Computed values

According to ωB97M-V/SMD//B3LYP-D4, the transition structure of aqueous In-N bond scission by water in the InCl2(H2O)-NHIn(OH)2(H2O) cluster representing InN (3 further explicit waters, in pure water, hydrolysis; at this point: In-N breaks and 2 H transfers) has a Wiberg bond index of the In–N bond to the leaving group of 0.12, a q_IAO(central In) of 1.31 e and a leaving N atom charge (IAO) of -1.02 e.